Computed values

HSE06 gives v_P-Te_P in GaP (charge +1, spin 1/2, about C1 symmetry, nucleus: P with 4 Ga at 2.35 to 2.43 Å, 5.78 Å from the atom with the most spin) (remark: this charge is never the stable one) a Voronoi spin population of the atom of 0.026 electrons, a spin-up minus spin-down s occupation in the atom's PAW sphere of 0.006 electrons and a p-projected spin magnetization within the atom's PAW sphere of 0.012 electrons.
HSE06 predicts that the Ru_Zn defect in ZnO (charge state 0, S = 2, approximately Cs symmetry) has a total net spin on oxygen atoms of 0.66 electrons, a total net spin on ruthenium atoms of 3.27 electrons and a total net spin on zinc atoms of 0.08 electrons.
r²SCAN on HSE06 geometries predicts that Ti_Mg-B_Mg in MgO (charge -1, spin 1, about Cs symmetry, nucleus: Mg with 6 O at 1.96 to 2.14 Å, 6.64 Å from the atom with the most spin) (remark: the isotropic part lacks core polarization) has a ²⁵Mg isotropic hyperfine coupling constant of -1.47 MHz and a ²⁵Mg axial hyperfine parameter b (A∥ = a + 2b) of -0.11 MHz.
LAK on r²SCAN geometries predicts that an O atom (bonded to 2 In and 2 Zn; 3.25 Å from the defect) at an O vacancy (charge +2; the missing O was bonded to 3 In and 1 Zn; nearest metals In at 2.2 Å, Zn at 2.2 Å, In at 2.5 Å, In at 2.5 Å and Zn at 3.2 Å) in a-InZnO (In:Zn = 1:2) (remark: such values missed their lab check; a learned potential made the glass; includes a lasting rearrangement of the glass) has an oxygen-17 quadrupolar coupling C_Q of -3.02 MHz.